1. ScSbSe2Te [R3m], sheet, 1 monolayer: HSE06 hybrid DFT (remark: doubtful) electron affinity χ 5.00 eV
2. TiSiO4 [Pmn2_1], (100) surface plane, film thickness 5.6 Å: DFT (PBE) (remark: doubtful: a label or description may not fit the structure that was computed) electron affinity χ 4.77 eV